DFT results

| Crystal | Case | Method | Remark | Fraction of the 2DHG in layer 1 from the bottom at sheet density ps = 0.3×10¹³ cm⁻² | Fraction of the 2DHG in layer 2 from the bottom at sheet density ps = 0.3×10¹³ cm⁻² | Fraction of the 2DHG in layer 3 from the bottom at sheet density ps = 0.3×10¹³ cm⁻² | Fractional carrier population of layer 1 from the bottom at an n-type doping of 0.3×10¹³ cm⁻² | Fractional carrier population of layer 2 from the bottom at an n-type doping of 0.3×10¹³ cm⁻² | Fractional carrier population of layer 3 from the bottom at an n-type doping of 0.3×10¹³ cm⁻² |
|---|---|---|---|---|---|---|---|---|---|
| 3-layer MoS2 with AbA BcB AbA stacking | bottom-up stacking notation, uppercase anions, clamped-ion calculation with symmetric dual-gate doping and 300 K carriers | rev-vdW-DF2 with spin-orbit coupling | not checked against measurements | 0.20 | 0.61 | 0.20 | 0.31 | 0.38 | 0.31 |
| 3-layer WSe2 with AbA BcB AbA stacking | bottom-up stacking notation, uppercase anions, clamped-ion calculation with symmetric dual-gate doping and 300 K carriers | r2SCAN+rVV10 | not checked against measurements | 0.20 | 0.60 | 0.20 | 0.30 | 0.40 | 0.30 |